First-principles data

crystal, symmetry, system, method, remark, computed energy band gap [eV]
CaZrSiGeO₇, No. 1, -, DD-PBE0, -, 7.56
Mg₄La₄BiSb₃O₂, No. 38, -, DFT-HSE06, -, 0.00
B19 VPt, -, at 5 GPa, DFT-PBEsol, -, 0.00
Tl₃SeO₄F, No. 140, on the lattice of K3SeO4F, HSE06@PBE, -, 3.76
stannite-type CuMn₂InSe₄, No. 121, -, DFT-HSE06, -, 1.90
Mn₂Fe₅Zn, No. 139, -, HSE12, doubtful: it relaxed to a cell whose proportions differ from the given one's by over 8%, 0.00
Ge₂BiSc₃Te₈, No. 6, "+1.5% uniaxial strain along [010], other dimensions held", r²SCAN+rVV10, -, 0.00
Ba₄CuAuBi₂, No. 123, -, DFT-HSE06, -, 0.44
PtMn8, I4/mmm, -, DFT-r2SCAN, -, 0.00
KCl₃, No. 166, -, evGW@r²SCAN, -, 7.07
KGeBiI₆, No. 149, -, DFT-HSE06, -, 3.00
C₁₀H₁₆N₂O₈Pd, No. 1, at 1 GPa, r²SCANh, -, 3.81
ScSiO, No. 166, -, GW (G0W0 from r²SCAN), -, 1.04
C10H8BrN3O2, P21/m, "+2% biaxial strain in the (001) plane, other dimensions held", TPSSh, -, 3.23
TaSn3Se8, P-3m1, on the lattice of TaSn3S8, r²SCAN+D3(BJ), -, 0.00
orthorhombic CsPbBr3, Pnma, "-2.4% uniaxial strain along [010], other dimensions held", DFT-HSE06, -, 3.85